Q: What does PBEsol give for Si diffusion along the coincidence interface of Ir(111) with Si-terminated 3C-SiC(111) (4:3 coincidence cell, rotation angle 30°, SiC strained by 1.9% and 1.9%) (remark: the same calculation in r2SCAN missed its lab check; an idealized interface)?
A: The migration barrier of the pair of substitutional Si and a vacancy on Ir sites (along [-101]) is 2.15 eV, the migration barrier of the pair of substitutional Si and a vacancy on Ir sites (along [1-21]) is 2.15 eV, the migration barrier of the Si interstitial or interstitialcy (along [-101]) is 1.48 eV and the migration barrier of the Si interstitial or interstitialcy (along [1-21]) is 1.48 eV.